formula, case, functional, remark, mean density of states in a window of roughly ±0.4 eV centred on EF [states/eV per atom]
CuO, two-dimensional crystal, PBE+D2, "doubtful: the average over energy may be far from the value at the Fermi level itself, and can even change the other way", 0.442